First-principles data

Compound & Symmetry & System & Method & Density of states within about 0.4 eV of the Fermi energy [states/eV per atom] \\
\hline
tetragonal Ca$_2$Pd$_4$Ga$_3$Sn & P$\bar{4}$m2, tetragonal & neutral gallium vacancy defect (v$_\text{Ga}$) (4-fold site), 30 atoms/cell & r2SCAN meta-GGA & 0.468 \\
hexagonal ScRh$_6$P$_4$ & P$\bar{6}$, hexagonal & - & r2SCAN meta-GGA & 0.445 \\
orthorhombic Zr$_4$Sn & Imma, orthorhombic & yttrium incorporated on the zirconium sublattice (Y$_\text{Zr}$) (11-fold site), with 12.5% yttrium & HSE06 hybrid DFT & 0.812 \\
orthorhombic MgSc$_4$In$_3$ & Pmma, orthorhombic & zirconium incorporated on the scandium sublattice (Zr$_\text{Sc}$) (site 2 of 2), 1 in every 16 substituted & HSE12s & 0.570 \\